* ScY2CdC (P4/mmm): DFT-PBEsol volume 21.5 Å³/atom
* Al2GaAs2Sb (I-4m2), at 6 GPa: DFT-PBEsol calculated smallest direct gap 1.128 eV
* Li2SiS3 (Imm2): DFT-PBEsol lowest optical phonon at the zone centre (negative if imaginary) 83.81 cm⁻¹, mean electronic relative permittivity 4.461, mean lattice thermal conductivity at 300 K 9.842 W/(m K), mean lattice thermal conductivity at 300 K with a single isotope of each element 9.960 W/(m K), long-wavelength refractive index (mean over directions) 2.112
* HfMg2O4 (C2/m): SevenNet-0 (machine-learned potential) formation energy -3.04 eV/atom
* Au3Li3H4F2 (Cm): DFT-PBEsol formation energy -0.83 eV/atom
* Sn3NiRe2 (Cmmm): vdW-DF-C09 volume 19.5 Å³/atom
* RhCdTlCl6 (P312), -0.5% biaxial strain in the (10-10) plane: DFT-HSE06 lattice constant c 7.072 Å, density 4.006 g/cm³, mean distance to the nearest neighbour 2.474 Å, shortest distance from Tl to its first shell of neighbours 3.230 Å, longest distance from Tl to its first shell of neighbours 3.247 Å, strain normal to the (10-10) plane 0.417 %
* Al2Ga4PSb5 (P3m1): SevenNet-0 (machine-learned potential) formation energy -0.17 eV/atom